{"compound": "hydroxylated monoclinic ZrO2(-111), with 4.5 bridging OH per nm²", "system": "surface Zr atom (bonded to 6 O and H; 1.8 Å below the adsorbate-free surface's top heavy atom) beside intact adsorbed SiH2(NEt2)2, coverage 0.75 per nm²", "method": "r²SCAN ΔSCF on r²SCAN+rVV10 geometries", "remark": "its lab check passed, but had no case like this; a bond of the surface opens; less sure for a transition metal in a compound", "core-level Zr 3d5/2 binding-energy shift (relative to the substrate's own line) [eV]": 0.09, "initial-state part of the Zr 3d5/2 shift (relative to the substrate's own line) [eV]": 0.08, "final-state (screening) part of the Zr 3d5/2 shift (relative to the substrate's own line) [eV]": 0.01}